Simulation summary

r2SCAN+rVV10 gives a C atom (bonded to 3 H and Si; one of 3 alike) of intact adsorbed SiMe3Cl on adsorbate-free Ta(110) (coverage 0.81 per nm²) (remark: at best metastable, as a reacted form is lower) a bond length C-H of 1.09 Å, a bond length C-Si of 1.84 Å and a height above the adsorbate-free surface's top heavy atom of 4.1 Å.
transition-state theory on r2SCAN+rVV10 predicts that the reaction H* + H* → H2(g) (recombinative desorption) at two bonded surface atoms (Ga-H and P-H) on otherwise adsorbate-free GaP(110) (1.25 nm² cell) (remark: this method missed its lab check on barriers; a higher saddle may lie on the way) has a log10 of the rate constant of crossing the barrier in s⁻¹ (400 °C) of 1.1, a log10 of the rate constant of crossing the barrier in s⁻¹ (550 °C) of 3.3 and a log10 of the rate constant of crossing the barrier in s⁻¹ (700 °C) of 4.9.
PBEsol on r2SCAN+rVV10 geometries predicts that a free-standing (011) slab of polar orthorhombic (Pca21) Hf0.5Zr0.5O2 with 8 cation layers (polar axis c, Hf and Zr in alternate planes, with 3 × (O replaced by 2 F) on each face per 37 Å² cell) (remark: not checked against measurements) has a vacuum level at the polarization's positive face minus that at its negative face of -0.32 eV.
rev-vdW-DF2//r2SCAN+rVV10 gives the reaction OH* + tBuOH → OtBu* + H2O (surface group's replacement) on hydroxylated m-HfO2(-111) with 2.3 terminal and 2.3 bridging OH per nm² (1.31 nm² cell) (remark: not checked against measurements) an adsorption energy before reaction (negative if bound) of -1.28 eV, a reaction energy (from the separated reactants to the separated products) of -0.05 eV, a reaction energy (from the separated reactants to the separated products, at the best site found) of -0.20 eV, a reaction energy (from the separated reactants to the adsorbed products, before desorption) of -0.88 eV and a desorption energy of the gaseous product of 0.83 eV.